First-principles data

hydroxylated monoclinic HfO2(-111), with 2.3 terminal OH and 2.3 bridging OH per nm², surface Hf atom (bonded to 7 O; 1.8 Å below the adsorbate-free surface's top heavy atom) beside reacted HBr (split into Br (on Hf) and H (on O)), coverage 0.76 per nm²
functional: PBEsol ΔSCF on r2SCAN+rVV10 geometries
remark: its lab check passed, but had no case like this; its calibration, in a metal, may not carry over; other products may be lower; less sure for a transition metal in a compound
BE(Hf 4f7/2) relative to E_vac of the surface prior to adsorption (single-line experimental calibration): 21.11 eV